According to r²SCAN+U, Na4ZnO3 (Cc) has a share of the positive part of the expansion at 300 K that modes with a negative Grüneisen parameter cancel, by r2SCAN+U of 0.00 %, a mean linear thermal expansion at 300 K in the full quasi-harmonic approximation by r2SCAN+U of 18.2 10⁻⁶/K and a product of Young's modulus and the square of r2SCAN+U's mean linear expansion at 300 K of 16.1 J/(m³ K²).
At the r²SCAN+U level, Ta2NiMg2O8 (No. 15) shows a share of the positive part of the expansion at 300 K that modes with a negative Grüneisen parameter cancel, by r2SCAN+U of 0.00 % and a mean linear thermal expansion at 300 K in the full quasi-harmonic approximation by r2SCAN+U of 7.7 10⁻⁶/K.